| Crystal | Space group | Case | Functional | Remark | E_form [eV] |
|---|---|---|---|---|---|
| Y2Pd6B | P4/mmm | V_{Pd}× (13-fold site), 36-atom supercell, elemental reference states | r2SCAN+SOC | doubtful: it includes the strain energy of another functional's geometry | 2.0 |
| NiBiAsO5 | P-1 | Ni_{As}×, 32-atom supercell, elemental reference states | r2SCAN+rVV10 | - | 4.3 |
| Sn2Ge3SeTe4 | Cm | neutral Te vacancy (site 3 of 4), 30-atom cell, from the pure elements | PET-OMAD-S (machine-learned potential) | doubtful: it includes the strain energy of another functional's geometry | 2.0 |
| CuInTe2 | R3m | neutral Te vacancy (next to 3 Cu and 1 In), 28-atom cell, from the pure elements | HSE06 | doubtful: it includes the strain energy of another functional's geometry | 1.2 |
| MnFePtNi | Imm2 | V_{Pt}×, 32-atom supercell, elemental reference states | PET-OMat-S (machine-learned potential) | - | 3.2 |
| CaMg5Se6 | C2/m | V_{Mg}× (site 3 of 3), 36-atom supercell, elemental reference states | r²SCAN | - | 5.0 |
| Cd2Hg3ZnSe6 | P3m1 | Li_{i}×, 36-atom supercell, elemental reference states | vdW-DF3-opt2 | doubtful: it includes the strain energy of another functional's geometry | -0.9 |
| Ba2YPdO6 | Fm-3m | Ba_{i}×, 40-atom supercell, elemental reference states | r2SCAN+SOC | - | 2.5 |
| Mg4La2PdAu | Amm2 | neutral La-on-Mg antisite (next to 1 Au, 5 La, 4 Mg and 2 Pd), 32-atom cell, from the pure elements | r²SCAN | - | 0.8 |
| BaSrPdAl | R3m | neutral Al-on-Pd antisite, 28-atom cell, from the pure elements | HSE06 | doubtful: it includes the strain energy of another functional's geometry | 1.3 |
| CaCo2SiGe | I4mm | V_{Ge}×, 25-atom supercell, elemental reference states | HSE06 | doubtful: it includes the strain energy of another functional's geometry | 3.7 |
| Sr2Bi3 | Pnna | V_{Sr}× (site 2 of 2), 40-atom supercell, Bi-rich conditions | MACE-MPA-0 (machine-learned potential) | - | 0.8 |
| Co3Al3Si | R-3m | neutral Si vacancy, 28-atom cell, from the pure elements | r²SCAN | - | 2.9 |
| Hf3Co | Cmcm | V_{Hf}× (14-fold site), 24-atom supercell, Co-rich conditions | SOGGA | doubtful: it includes the strain energy of another functional's geometry | 3.0 |
| Ru2Ni3CuAl6 | P4mm | neutral Cu-on-Al antisite (site 1 of 6), 48-atom cell, from the pure elements | PET-MAD-S 1.6 (machine-learned potential) | - | 2.7 |
| CaPdZn11 | P-1 | V_{Zn}× (site 4 of 7), 26-atom supercell, elemental reference states | r2SCAN+SOC | doubtful: it includes the strain energy of another functional's geometry | 0.8 |
| In3Ga3PSb5 | Cm | P_{Sb}× (site 4 of 5), 36-atom supercell, elemental reference states | PET-MAD-S 1.6 (machine-learned potential) | - | -0.2 |
| K2VBr6 | Fm-3m | v_{V}×, 36-atom supercell, elemental reference states | MACE-MPA-0 (machine-learned potential) | - | 6.4 |
| Hf3Co4Ge2Si2 | Immm | V_{Ge}×, 33-atom supercell, elemental reference states | SOGGA | doubtful: it includes the strain energy of another functional's geometry | 3.4 |
| PbCdZn6Se8 | P-42m | Li_{i}×, 32-atom supercell, elemental reference states | rev-vdW-DF2 | doubtful: it includes the strain energy of another functional's geometry | 0.0 |
| Ni4AuS8 | F-43m | V_{S}× (3-fold site), 26-atom supercell, elemental reference states | SevenNet-0 (machine-learned potential) | - | 0.2 |
| UPTe | I4/mmm | Te_{P}×, 30-atom supercell, elemental reference states | LDA | doubtful: it includes the strain energy of another functional's geometry | 1.2 |
| Cs2Ga3 | Fmmm | F_{i}×, 30-atom supercell, Cs-rich conditions | r²SCAN | - | -4.3 |
| Ti2RuB2 | P4/mbm | V_{Ti}×, 30-atom supercell, elemental reference states | SevenNet-l3i5 (machine-learned potential) | - | 4.1 |
| ordered Sn0.0625Ge0.75Si0.1875 | Pm | V_{Si}× (site 1 of 3), 32-atom supercell, elemental reference states | HSE06 | - | 2.7 |
| Hg2Zn4S3Se3 | P1 | V_{Zn}× (site 1 of 4), 24-atom supercell, elemental reference states | r²SCAN | - | 3.7 |
| Ta2PdC | R-3m | neutral Pd vacancy, 28-atom cell, from the pure elements | r²SCAN | - | 2.6 |
| Co5Se8 | I-4m2 | H_{i}×, 26-atom supercell, Se-rich conditions | PET-OMat-S (machine-learned potential) | - | 0.2 |
| In3Al4P6As | Cm | V_{P}× (site 1 of 6), 42-atom supercell, elemental reference states | PBEsol | doubtful | 3.1 |
| FrTl2In | P2_1/m | V_{Tl}× (site 2 of 2), 32-atom supercell, elemental reference states | HSE06 | doubtful: it includes the strain energy of another functional's geometry | 0.2 |
| RbTe | Pbam | Rb_{i}×, 32-atom supercell, Te-rich conditions | PBEsol | doubtful: the cell, or its vacuum, may be too small for this result | 2.2 |
| Ga3Al3N5P | Pm | neutral N vacancy (site 1 of 5), 24-atom cell, from the pure elements | BEEF-vdW | - | 3.9 |